Calculated properties

| formula | functional | remark | hopping diffusion barrier in the easiest direction [eV] | barrier for exchange with a surface atom [eV] |
|---|---|---|---|---|
| single Ru adatom on Si-substituted Cu(100) (Si in 1/4 of the top layer) | r²SCAN+rVV10 | not checked against measurements; the adatom is metastable, as it's lower once it enters or rearranges the surface; functionals disagree on its spin; the added element's arrangement is assumed | 1.505 | 0.181 |